Computed values

- YCoC (P42/mmc): r2SCAN net magnetic moment μ 0.00 μ_B/atom
- CrVO4 (Pmn21): r2SCAN+U heat of formation -2.32 eV/atom